Calculated properties

Q: What does HSE06 with spin–orbit coupling give for BaAg2SnSe2S2 (C2, monoclinic)?
A: The S (undoped, highest-σ direction, 600 K) is -256 uV/K, the S (undoped, highest-σ direction, 900 K) is -156 uV/K, the intrinsic thermopower along the second most conductive direction at 600 K is -10 uV/K, the intrinsic thermopower along the second most conductive direction at 900 K is 44 uV/K, the intrinsic thermopower along the third most conductive direction at 600 K is -268 uV/K and the intrinsic thermopower along the third most conductive direction at 900 K is -170 uV/K.

Q: What does r2SCAN with spin–orbit coupling give for TmRh3C (Pm-3m, cubic) (remark: The undoped crystal's own electrons and holes change the coefficient by 10 μV/K or more up to 10²⁰ per cm³ at 300 K, up to 10²¹ at 600 K and up to 10²¹ at 900 K, and the second set's often at heavier doping and lower temperature too. Those values, of which some even have their sign reversed, hang on the overlap, and on giving electrons and holes the same relaxation time. r2SCAN can close a real gap. In the DFT code and without spin-orbit coupling, HSE06 gives these bands no gap)?
A: The intrinsic S at 300 K is -11 uV/K, the intrinsic S at 600 K is -8 uV/K and the intrinsic S at 900 K is 1 uV/K.